Computed values

| Crystal | System | Functional | Remark | Result |
|---|---|---|---|---|
| reaction Ru(EtCp)2* + H* → Ru(EtCp)* + EtCpH* on Ru(0001) | EtCpH: 1-ethylcyclopentadiene | r²SCAN+rVV10//rev-vdW-DF2 | this method puts whole depositions too far uphill | surface reaction energy ΔE, each adsorbate in its own cell -1.63 eV |
| CCCH(O)O* → HCOO* + C2* on Mo(321) | - | optB88-vdW//rev-vdW-DF2 | not checked against measurements | surface reaction energy ΔE, each adsorbate in its own cell -0.43 eV |
| the reaction AlH(N(CH3)3)* → Al(N(CH3)3)* + H* on Cu(111) | - | r²SCAN+rVV10//rev-vdW-DF2 | this method puts whole depositions too far uphill | surface reaction energy ΔE, each adsorbate in its own cell -0.02 eV |
| TiN(111) covered by a complete O layer continuing the N sublattice, with H on one third of the O atoms | reaction O-H* + Hf(NMe2)4 → O-Hf(NMe2)3* + HNMe2 (Hf(NMe2)4 = tetrakis(dimethylamido)hafnium) at a full inhibitor layer of trimethoxy(propyl)silane (bound by Si(nPr)(OMe)3 + H* → SiC5H13O2* + CH4O; 1.8 per nm²), less one molecule per cell,, in-plane cell area 1.62 nm² | optB88-vdW//r²SCAN+rVV10 | not checked against measurements | reaction energy from the separated reactants to the adsorbed products -2.37 eV |